Calculated properties

crystal  symmetry  theory  remark  energy of mixing from CuCl and AgCl in the F-43m structure [meV/atom]
Ag3 Cl4 Cu1  P4̄3m  HSE03  doubtful: it includes the strain energy of another functional's geometry  4.323